{"formula": "initially bare Si(100), with buckled dimers (p(2×2)), then modified (added HCl: 1.7 per nm²)", "case": "recoil ejection of SiCl from the surface, kick along the outward normal to the group SiCl as a whole, which has 3 Si-Si bonds to the surface and whose Si lies 1.94 Å below the highest atom, 1.18 nm² cell at 0 K, one trajectory after a recoil of 9.443 eV", "xc": "r2SCAN molecular dynamics", "largest force drawing SiCl back toward the surface [eV/Å]": 4.69, "height gain of the SiCl at peak restoring force [angstrom]": 1.09, "polar emission angle of SiCl on clearing the surface [degrees]": 44, "in-plane translational energy of SiCl on leaving the surface [eV]": 0.28, "kinetic energy of the SiCl group about its centre of mass as it comes free [eV]": 0.46, "slab kinetic energy as SiCl clears the surface [eV]": 0.95}